| compound | symmetry | theory | result |
|---|---|---|---|
| SrAl2GaGe | Imm2 | HISS | density of states within about 0.2 eV of the Fermi energy 0.225 states/eV per atom |
| Nb2AlC | R3m | optB88-vdW | density of states within about 0.2 eV of the Fermi energy 0.394 states/eV per atom; average band velocity magnitude at E_F 4.835 10⁵ m/s |